α-cristobalite SiO2(101) with a single-silanol density of 4.9 nm⁻², band of the antisymmetric deformation of CH3 bonded to C (2 modes per cell) at the reacting site after the step Hf-O-H* + ZnEt2 → Hf-O-ZnEt* + C2H6 (earlier: HfCl4 binds at O-H and loses Cl as HCl, then H2O replaces the grafted group's Cl with OH, releasing HCl (three times)), 1.6 nm² surface cell by GGA-PBEsol (remark: such values missed their lab check in r2SCAN+rVV10; another conformer than in r2SCAN+rVV10; the product may have lower forms) => harmonic wavenumber (intensity-weighted mean) 1426 cm-1
wurtzite GaN in P63mc, In on Ga's site next to Li on Ga's site, charge -2, Cs symmetry, local vibrational mode: the 3rd highest of 9, mostly of atoms other than the defect's Li by HSE06 at r²SCAN's lattice (remark: may lie within the host's longitudinal optical band) => harmonic wavenumber 753 cm-1
bare AlN(10-10), band of the Al-N stretch of N bonded to Al and two C (one mode per cell) at the reacting site after the step Hf(NMe2)4 → Hf(NMe2)3* + NMe2*, 0.9 nm² cell by rev-vdW-DF2 (remark: the product may have lower forms; less sure, as it couples to atoms that were held) => harmonic wavenumber 589 cm-1
(-111) facet of monoclinic HfO2 hydroxylated to 2.3 terminal and 2.3 bridging OH sites per nm², band of the bend of OH bonded to Mo (mixed with the Hf-O stretch of O bonded to Hf and Mo; one mode per cell) at the reacting site after the step O-MoO2Cl* + H2O → O-MoO2(OH)* + HCl (earlier: MoO2Cl2 binds at O-H and loses Cl as HCl), 1.3 nm² surface cell by GGA-PBEsol (remark: such values missed their lab check in r2SCAN+rVV10; the product may have lower forms) => harmonic wavenumber 551 cm-1
Mo(110), with half a layer of O in threefold hollows (2×1), band of the symmetric Mo-N stretch of NH bonded to two Mo and N (mixed with the skeletal bend at NH bonded to two Mo and N; one mode per cell) at the reacting site after the step N2H4 → NHNH2* + H* (N2H4 dissociates at a bond to H), 1.1 nm² cell by GGA-PBEsol (remark: such values missed their lab check in r2SCAN+rVV10; the product may have lower forms) => harmonic wavenumber 530 cm-1
bare rhodium (111) substrate, band of the umbrella of CH3 bonded to two Rh (one mode per cell) at the reacting site after the step OMe* → O* + CH3* (earlier: OMe is adsorbed alone), 1.0 nm² surface cell by rev-vdW-DF2 (remark: such values missed their lab check in r2SCAN+rVV10; the product may have lower forms) => harmonic wavenumber 1231 cm-1
GaSb, complex formed by a hydrogen interstitial and a gallium vacancy defect (H_i–Vac_Ga), charge -2, C3v symmetry, local vibrational mode: the 2nd highest of 2, a bend or wag of H across its bond to Sb, 2-fold degenerate by r²SCAN (remark: less sure, as it changed much with one k-point) => harmonic wavenumber 388 cm-1, harmonic wavenumber (D in place of the defect's H) 284 cm-1
Ge, complex formed by substitutional nitrogen and substitutional carbon (N_Ge–C_Ge), at the measured lattice, charge -3, C1 symmetry, local vibrational mode: the highest of 5, mainly a stretch of C-N by HSE => harmonic wavenumber (64-site cell, one k-point) 1716 cm-1
bare iridium (111) substrate, band of the up-and-down vibration of H bonded to three Ir (one mode per cell) at the reacting site before the step NMe2* + H* → HNMe2 (earlier: HNMe2 dissociates at a bond to H), 1.0 nm² surface cell by rev-vdW-DF2 (remark: such values missed their lab check in r2SCAN+rVV10) => harmonic wavenumber 1182 cm-1
amorphous InGaZnO4 with 6.9 OH/nm², band of the symmetric C-H stretch of CH3 bonded to Si (2 modes per cell) at the reacting site before the step O-H* + O-SiMe2(NMe2)* → (O)2SiMe2* + HNMe2 (earlier: SiMe2(NMe2)2 binds at O-H and loses NMe2 as HNMe2), 1.2 nm² surface cell by rev-vdW-DF2 (remark: such values missed their lab check in r2SCAN+rVV10; one small patch, and a learned potential made the glass) => harmonic wavenumber (intensity-weighted mean) 2922 cm-1
hydroxylated m-ZrO2(001) with 7.5 bridging OH/nm², band of the O-H stretch of OH bonded to two Zr (3 modes per cell) at the reacting site before the step O-H* + MoO2Cl2 → O-MoO2Cl* + HCl, 1.1 nm² surface cell by r²SCAN+rVV10 (remark: such values missed their lab check in r2SCAN+rVV10) => harmonic wavenumber (intensity-weighted mean) 3812 cm-1, anharmonic wavenumber (Morse estimate) 3626 cm-1, harmonic wavenumber with D in place of H 2774 cm-1
4H-SiC, complex formed by an oxygen interstitial and magnesium at the silicon position (O_i–Mg_Si), 4H polytype, charge -1, Cs symmetry, local vibrational mode: the 2nd highest of 2, mostly of atoms other than the defect's O by HSE06 at r²SCAN's lattice => harmonic wavenumber 1017 cm-1
β-Si3N4(0001) with 6.0 NH2/nm² and 6.0 NH/nm², band of the skeletal bend at CH bonded to two C and Ru (mixed with the antisymmetric Ru-C stretch of CH bonded to two C and Ru; one mode per cell) at the reacting site after the step N-H* + Ru(EtCp)(dmpd) → N-Ru(EtCp)* + Hdmpd (dmpd = 2,4-dimethylpentadienyl), 1.5 nm² surface cell by GGA-PBEsol (remark: such values missed their lab check in r2SCAN+rVV10; the product may have lower forms) => harmonic wavenumber 563 cm-1
(2×1)-reconstructed Si(001) with all other surface sites left bare, band of the Si-Cl stretch of Cl bonded to Si (one mode per cell) at the reacting site before the step Cl* + H* → HCl(g) (at the two atoms of one dimer (Si-Cl and Si-H)), 2.4 nm² surface cell by r²SCAN+rVV10 => harmonic wavenumber 522 cm-1, harmonic wavenumber with D in place of H 534 cm-1
α-Al2O3 in R-3c, complex formed by lanthanum at the aluminum position and carbon at the aluminum position (La_Al–C_Al), charge +2, C1 symmetry, local vibrational mode: the 2nd highest of 3 by r²SCAN (remark: its lab check passed, but had no case like this) => harmonic wavenumber 1403 cm-1, harmonic wavenumber (¹³C in place of ¹²C at the defect's C) 1363 cm-1
bare ruthenium (0001) substrate, band of the skeletal bend at N bonded to two C and two Ru (mixed with the antisymmetric Ru-N stretch of N bonded to two C and two Ru; skeletal bend at Ru bonded to N and 9 Ru; the lower in wavenumber of 2 such; one mode per cell) at the reacting site after the step Ti(NMe2)4 → Ti(NMe2)3* + NMe2*, 1.0 nm² surface cell by rev-vdW-DF2 (remark: such values missed their lab check in r2SCAN+rVV10; the product may have lower forms) => harmonic wavenumber 399 cm-1